Calculated properties

We ran our DFT code (LDA) on Tl in Cu at 500 °C and +0.4 GPa (remark: positive pressure is hydrostatic tension) and found that its exchange barrier E$_{ex}$ is 0.315 eV, its solute-induced relaxation volume is 11.8 Å3, its attempt frequency (ν*) is 2.20 THz and its log10 impurity diffusivity [cm^2/s] is -13.23.
We ran DFT (PBEsol) on an isolated Mg atom in bulk Al subjected to −0.5 GPa at 250 °C (remark: positive pressure is hydrostatic tension) and found that its exchange barrier E$_{ex}$ is 0.448 eV, its solute-induced relaxation volume is 4.80 Å3 and its attempt frequency (ν*) is 5.43 THz.
When an isolated Sn atom in bulk Ag subjected to −1.5 GPa at 400 °C is calculated with DFT (PBEsol) (remark: positive pressure is hydrostatic tension), the exchange barrier E$_{ex}$ is 0.511 eV and the solute-induced relaxation volume is 4.71 Å3.
We ran VASP (PBE) on an isolated Zr atom in bulk Cu subjected to −0.5 GPa at 400 °C (remark: positive pressure is hydrostatic tension) and found that its exchange barrier E$_{ex}$ is 0.150 eV, its solute-induced relaxation volume is 12.9 Å3 and its attempt frequency (ν*) is 4.64 THz.
We ran VASP (PBE) on Al impurity in Cu at 620 °C and found that its exchange barrier E$_{ex}$ is 0.582 eV, its solute-induced relaxation volume is 3.19 Å3, its E$_a$ for solute diffusion is 1.85 eV and its log10 impurity diffusivity [cm^2/s] is -12.21.
When an isolated Bi atom in bulk Ag subjected to −1.5 GPa at 320 °C is calculated with VASP (PBE) (remark: positive pressure is hydrostatic tension), the exchange barrier E$_{ex}$ is 0.364 eV, the attempt frequency (ν*) is 1.73 THz, the E$_a$ for solute diffusion is 1.31 eV and the log10 impurity diffusivity [cm^2/s] is -13.20.
We ran VASP (PBE) on an isolated Hf atom in bulk Rh subjected to −1.4 GPa at 770 °C (remark: positive pressure is hydrostatic tension) and found that its exchange barrier E$_{ex}$ is 0.964 eV, its attempt frequency (ν*) is 2.43 THz, its E$_a$ for solute diffusion is 3.10 eV and its log10 impurity diffusivity [cm^2/s] is -16.87.
We ran VASP (PBE) on Sb in Cu at 345 °C and +0.4 GPa (remark: positive pressure is hydrostatic tension) and found that its exchange barrier E$_{ex}$ is 0.441 eV and its log10 impurity diffusivity [cm^2/s] is -13.26.